Task: estimate the PBEsol result for rhombohedral HfGe₅N₈ [R3̄m].
Answer: computed widest gap near the Fermi level 0.906 eV and computed gap between filled and empty levels 0.906 eV